compound & space group & functional & remark & formation energy per atom [eV atom⁻¹] \\
\hline
LaAlHfO$_{5}$ & #15 & DFT-PBEsol & - & -3.37 \\
LuGaSn$_{2}$ & #129 & WC & - & -0.39 \\
RuPt$_{2}$AgCu$_{4}$ & #166 & DFT (r2SCAN) & - & 0.05 \\
Ti$_{4}$AlN$_{4}$ & #87 & DFT (LDA) & doubtful: it includes the strain energy of another functional's geometry & -1.85 \\
InGa$_{3}$PBi$_{3}$ & #25 & LAK & doubtful: it includes the strain energy of another functional's geometry & -0.08 \\
ScAl$_{3}$BN$_{5}$ & #8 & PET-OMat-S (machine-learned potential) & - & -1.22 \\
V$_{2}$CrTi & #123 & hybrid DFT (HSE06) & - & 0.40 \\
CsKZn2As2 & P-3m1 & BLYP & - & -0.62 \\
Fe$_{5}$In & #65 & BEEF-vdW & doubtful: it includes the strain energy of another functional's geometry & 0.17 \\
Sc$_{6}$PSb$_{5}$ & #12 & DFT-PBEsol & - & -1.05 \\
CuInNiSn$_{2}$ & #156 & MACE-MPA-0 (machine-learned potential) & - & 0.00 \\
MoCo$_{4}$Ga$_{3}$ & #139 & DFT-PBEsol & - & -0.23 \\
In4GaAsSb4 & Imm2 & DFT (r2SCAN) & - & -0.25 \\
RhAu$_{4}$ & #71 & rVV10 & doubtful: it includes the strain energy of another functional's geometry & 0.13 \\
Al$_{3}$Ga$_{2}$P$_{2}$As$_{3}$ & #8 & SevenNet-0 (machine-learned potential) & - & -0.49 \\
Zn$_{4}$SSe$_{2}$Te & #160 & DFT (r2SCAN) & - & -0.77 \\